Calculated properties

r2SCAN predicts that B diffusion along the Σ5 (001) twist grain boundary in bcc Mo (remark: this method missed its lab check) has an interstitial B migration energy along [310] of 1.88 eV and an interstitial B migration energy along [-130] of 1.88 eV.

PBEsol predicts that B diffusion along the coincidence-site-lattice interface between Mo(110) and Ti-terminated TiN(111) (14:13 supercell match, relative rotation 0.8°, with the strain (0.2% and -2.7%) applied to TiN) (remark: the same calculation in r2SCAN missed its lab check; an idealized interface) has an interstitial B migration energy along [-111] of 2.22 eV and an interstitial B migration energy along [1-12] of 2.22 eV.